## SiH<sub>3</sub>SiH<sub>2</sub> adsorbed on the Cp-precovered, Co/Si-terminated CoSi(100) surface (1.9 Cp/nm²), 1.56 nm² of surface per periodic cell
rev-vdW-DF2 results
shortest Si-Co distance (adsorbate Si, surface Co): 2.28 Å
d<sub>min</sub>(Si_ads-Si_surf): 2.78 Å
shortest H-Co distance (adsorbate H, surface Co): 1.54 Å
length of the longest Si-H bond within the adsorbed species: 1.81 Å
Si–Si bond length in the adsorbate: 2.42 Å

## OH-terminated α-cristobalite SiO<sub>2</sub>(101) with 4.9 single Si-OH groups per nm², band of the O-H stretch of weakly hydrogen-bonded OH bonded to Si (the lower in wavenumber of 2 such; one mode per cell) at the reacting site before the step O-H* + SiH3(NiPr2) → O-SiH3* + HNiPr2, cell covering 1.6 square nanometres
rev-vdW-DF2 results
mean bond distance of the stretching bonds: 0.981 Å